compound  space group  case  functional  remark  result  lab value
SnGe3Se3Te  Pm  neutral Sn-on-Ge antisite (site 2 of 3), 32-atom cell  rVV10  -  average nearest-neighbor outward relaxation at the defect site 0.060 Å; largest displacement of a host atom 0.123 Å  -
trigonal In2AlP3  P3m1, No. 156  -  HSE06@PBE  -  calculated bandgap 2.02 eV  -
rutile TiO2  P42/mnm  (100) surface, 9.2 Å film  DFT-PBEsol  -  calculated bandgap 2.44 eV  bulk TiO2 (rutile, P42/mnm): band gap = 3.0 eV
orthorhombic NiGe  Pnma  (001) surface, 5.7 Å film  DFT (LDA)  -  density of states within about 0.2 eV of the Fermi energy 0.552 states/eV per atom  -
In3AsSb2  P-3m1  -  DFT-PBE  -  density of states within about 0.4 eV of the Fermi energy 0.484 states/eV per atom  -
cubic Cs2SnI6  Fm-3m, No. 225  neutral Sn_I defect, 36-atom host supercell  DFT-HSE06  -  maximum local spin moment 0.115 μB  -
tetragonal HfZrGeSiO8  I-4, No. 82  -  MACE-MPA-0+D3(BJ) (machine-learned potential)  -  volume 10.3 Å³ per atom  -
H4FeO2Cl2  C2/m  -  DFT-PBE  -  maximum local spin moment 3.349 μB  -
hexagonal Laves phase ZrAl2  -  neutral Vac_Al defect (site 2 of 2), 36-atom host supercell  LAK  -  density of states within about 0.4 eV of the Fermi energy 0.450 states/eV per atom  -
K2SnTe3  Cmce  (001) surface, 13.3 Å film  DFT-PBE  -  average nearest-neighbor distance 3.039 Å; extent of the slab's atomic coordinates along the surface normal 12.05 Å; minimum interatomic distance 2.743 Å  -
LuInScAlO6  R3  neutral In-on-Al antisite, 40-atom cell, from the pure elements  SCAN  doubtful: it includes the strain energy of another functional's geometry  E_form 4.05 eV  -
Janus PtSSe  P3m1, No. 156  ultrathin sheet, thickness of 3 layers  DFT (LDA)  doubtful  workfunction 5.81 eV  -